* LiSbTeO6 (P-31c): r²SCAN computed least direct gap with spin-orbit coupling 3.37 eV
* Ba3Ce2ThAs6 (C2/m): r2SCAN+rVV10 computed least direct gap with spin-orbit coupling 0.63 eV
* Sr3Th2ZrP6 (C2/m): r2SCAN+rVV10 computed least direct gap with spin-orbit coupling 0.61 eV
* PbAl2SiO6 (C2/c): r²SCAN computed least direct gap with spin-orbit coupling 3.96 eV